PBEsol (partly with r2SCAN force constants) + T-matrix and Boltzmann transport run on 4H-SiC (space group P6_3mc), scandium-for-carbon substitution (Sc_C), 4H structure, Sc relaxed to an interstitial-like position next to the vacant hexagonal carbon site, defect charge +1, 1×10²⁰ defects per cm³, excluding scattering by free carriers, mean over crystal directions (remark: the same calculation in r2SCAN missed its lab check on dopants that give free carriers; from a small supercell, whose images affect the defect strongly) finished: phonon thermal conductivity at 300 K with the defect's mass mismatch but unchanged force constants = 270 W/mK
rev-vdW-DF2 run on adsorbate-free Mo(110), band of the rock of NH2 bonded to two Mo (one mode per cell) at the reacting site after the step NH3 → NH2* + H* (NH3 dissociates at a bond to H), 1.1 nm² supercell (remark: not checked against measurements; the product may have lower forms) finished: IR intensity per cell with the field normal to the surface = 0.1 km/mol